Calculated properties

[RPBE//r2SCAN+rVV10] otherwise hydrogen-covered germanium (001)-(2×1) surface, reaction BCl2* + H* → BCl* + HCl(g) (elimination from an adsorbed fragment; the group's Cl leaves with the other site's H, and its B atom bonds to that site) at the two atoms of one dimer (Ge-BCl2 and Ge-H), 2.56 nm² cell (remark: not checked against measurements): energy barrier = 2.35 eV
[LAK on r2SCAN geometries] low-density amorphous InGaZnO₄ (5.53 g/cm³), O atom (bonded to 1 In, 1 Ga and 1 Zn; 2.80 Å from the defect) at an O vacancy holding one H (charge -1; as H on metal; the missing O was bonded to 1 Ga and 2 Zn; nearest metals Zn at 1.2 Å, Zn at 1.8 Å, Ga at 1.9 Å, Zn at 3.3 Å and Ga at 3.8 Å) (remark: such values missed their lab check; a learned potential made the glass; it may ionize in a larger cell; metals trap two of the electrons, and in HSE06 such forms are almost never as stable as charge +1): ¹⁷O quadrupolar coupling constant C_Q = 4.94 MHz
[vdW-DF2] pyridine molecule adsorbed on bare Ru(101̄0), coverage 1.09 per nm², intact: d_min(N_ads-Ru_surf) = 2.18 Å
[PBEsol ΔSCF on HSE06 geometries] amorphous Al₂O₃ on (2̄01) β-Ga₂O₃, O atom (bonded to 3 Al at 1.74 to 1.90 Å; 2.6 Å from the defect's centre; 4.7 Å into the amorphous Al2O3 from the other interface) at an O vacancy (charge +2; 5.4 Å into the amorphous Al2O3 from the interface) in a stack (remark: atoms' shifts narrowly missed their lab check; one small model of the interface; the glass has partly ordered; includes a wider rearrangement of the stack; atoms move off their sites): O 1s binding energy shift with respect to the same atom without the defect = 0.63 eV, initial-state contribution to the O 1s core-level shift relative to the same atom without the defect = 0.27 eV, final-state relaxation contribution to the O 1s BE shift vs. the same atom with no defect = 0.36 eV
[r2SCAN+rVV10] α-cristobalite SiO₂(101) at a single-silanol coverage of 4.9 groups/nm², etch step (*CH2)SiF3 + H2O(g) → *CH3 + SiF3(OH)(g) (H2O breaking the last Si-C back bond), 1.63 nm² cell (remark: not checked against measurements): ΔE_ads prior to reaction (< 0 when bound) = -0.61 eV, reaction energy ΔEr (free reactants → free products) = -0.66 eV, net energy change from separated reactants to separated products at the best site located = -0.72 eV, E(adsorbed products) − E(separated reactants) = -1.35 eV, desorption energy E_des of the volatile product = 0.69 eV
[r2SCAN with HSE06 band edges] HfZrO4 (P-1), Rh on Zr's site, an ordered alloy, in the growth that favours it most, with chemical potentials relative to the elements of -0.32 eV for Rh and -8.68 eV for Zr (remark: not checked against measurements): formation energy for EF in the middle of the band gap = 1.06 eV
[r²SCAN] alpha-quartz germanium(IV) oxide (P3₁21, #152), oxygen divacancy, charge +2 (remark: such values missed their lab check; an unsure alignment): initial-state Ge 2p core-level binding energy shift relative to the pristine crystal for an atom 7.3 Å from the defect center = 1.31 eV, initial-state Ge 2p core-level binding energy shift relative to the pristine crystal for an atom 7.4 Å from the defect center = 1.27 eV
[transition-state theory on RPBE//r2SCAN+rVV10] H-Si(111) surface, reaction GeH3SiH3(g) + H* → SiH3* + GeH4(g) (exchange with a surface group; the molecule's Si atom gives one of its own H atoms to the leaving group, and takes the surface's) at a surface Si atom, 1.15 nm² cell (remark: not checked against measurements): log_10 r for barrier crossing from the gas phase (r in s⁻¹ per unoccupied site, p = 1 Torr, T = 400 °C) = -13.2, log_10 r for barrier crossing from the gas phase (r in s⁻¹ per unoccupied site, p = 1 Torr, T = 600 °C) = -9.6, log_10 r for barrier crossing from the gas phase (r in s⁻¹ per unoccupied site, p = 1 Torr, T = 800 °C) = -7.3, log_10 r for barrier crossing from the gas phase (r in s⁻¹ per unoccupied site, p = 1 Torr, T = 1000 °C) = -5.6
[HSE] Zn interstitial near the amorphous HfO₂/amorphous In₃GaZn₂O₈ interface, 2.9 Å into the amorphous HfO2 from interface 2, bonded to 5 O at charge +2, Fermi level at the VBM of amorphous In3GaZn2O8, against hcp Zn (remark: one site in one model; a hybrid's energy for a metal is a doubtful reference; not checked against measurements): defect formation energy E_f for q = +2 = -5.23 eV
[HSE06 ΔSCF on r2SCAN+rVV10 geometries] hydroxylated α-Al₂O₃(0001) slab carrying 15.3 bridging OH groups per square nanometer of surface, Al atom (in C2H6AlO; bonded to O and C, and to 2 O of the surface) of the adsorbed product of the step O-AlMe2* + H2O2 → O-AlMe(OMe)* + H2O (earlier: AlMe3 monomer binds at O-H and loses Me as CH4), coverage 0.73 per nm² (remark: not checked against measurements; the product may have lower forms): binding-energy shift ΔEB of the Al 2p3/2 level relative to Al with 3 C neighbors in gaseous Me3Al = -1.87 eV
[r²SCAN] beta-gallium sesquioxide (C2/m, #12), calcium-on-gallium substitution next to the gallium vacancy, on the Ga site with 4 O neighbours at a mean 1.84 Å and the Ga site with 6 O neighbours at a mean 2.00 Å, net spin 1 μB at charge -1 and 0 μB at charge -2 (remark: one charge is never the lowest (negative U); this method missed its lab check): (1-/2-) CTL above the VBM = 1.54 eV, (1-/2-) CTL below the CBM = 1.48 eV
[r2SCAN+rVV10//rev-vdW-DF2] solid Ba(C5Me5)2(C4H13N3) (C4H13N3 has SMILES NCCNCCN), molecular crystal, space group C2/c, 4 formula units per primitive cell, an ordered model of a disordered crystal (remark: the same calculation in rev-vdW-DF2 missed its lab check on differences between like compounds): enthalpy change on sublimation at 298 K = 181.1 kJ/mol
[HSE06 ΔSCF on r2SCAN+rVV10 geometries] am-HfO₂ with a surface OH concentration of 6.7 per nm², C atom (bonded to 3 H and C; one of 2 alike) of intact adsorbed HNEt2, coverage 0.84 per nm² (remark: not checked against measurements; one small patch, and a learned potential made the glass): core-level C 1s binding-energy shift (relative to C bonded to 3 H and C in gaseous HNEt2) = -0.86 eV
[RPBE ΔSCF on r2SCAN+rVV10 geometries] Ir(111), with a quarter layer of O in fcc hollows (2×2), O atom (in Cl3OW; bonded to W) of reacted WOCl4 (split into Cl3OW (on Ir and O) and Cl (on Ir)), coverage 0.98 per nm² (remark: its lab check passed, but had no case like this; other products may be lower): O 1s core-level binding energy relative to EF (calibrated against one experimental peak) = 530.34 eV
[GGA-PBEsol] Ti in place of an interfacial Ni atom in the NiAl(110)/Ru(0001) coincidence cell, one solute atom per 0.93 nm², matched at 8:15 surface cells, rotated by 30°, Ru strained by -0.2% and -2.2% (remark: the same calculation in r2SCAN missed its lab check; an idealized interface, with no sites tried inside the Ru; the conductor would break within itself first): Rice-Wang change in work of separation per solute atom, solute on the Ru fracture surface (negative if embrittling) = 0.37 eV
[HISS] Ti on Si's site near the interface of SiO2 on the polar faces of 4H-SiC, 1.3 Å into the 4H-SiC from interface 2, the C face, (000-1), of 4H-SiC against SiO2, at a site bonded to 4 C (remark: one site in one model; a metastable level in HSE06): 0/-1 CTL referenced to the 4H-SiC VBM = 3.13 eV